Ir(hfac)(CO)2/N2O thermal ALD process for Ir on Ir(111), doses: 10 Pa for 2 s then 100 Pa for 10 s, with 5 s purges, hfac: hexafluoroacetylacetonate | a mean-field microkinetic model on optB88-vdW//rev-vdW-DF2 (worse than guessing on published processes) (remark: this model missed its lab check; the model has no sink for the precursor's carbon, so any that stays limits growth; self-limited growth, with solid C favoured) | net Ir growth per cycle (200 °C) 0.28 atoms/nm²